First-principles data

Crystal	Symmetry	Method	Result
Ca4LaTe5	I4/mmm	r2SCAN	least plasma energy over polarisations 0.68 eV; ratio of the second-greatest to the greatest of the three principal plasma energies 1; share of sunlight that a flat surface absorbs 77 %; transmittance of daylight through a film 10 nm thick 87 %; plasmonic quality −ε1/ε2 at 633 nm 0.00; reflectance at 633 nm 16 %
PtCa2Ge3	P6/mmm	r2SCAN	least plasma energy over polarisations 2.99 eV; ratio of the second-greatest to the greatest of the three principal plasma energies 0.77; share of sunlight that a flat surface absorbs 52 %; transmittance of daylight through a film 200 nm thick 0.00 %; plasmonic quality −ε1/ε2 at 555 nm 0.00; reflectance at 555 nm 46 %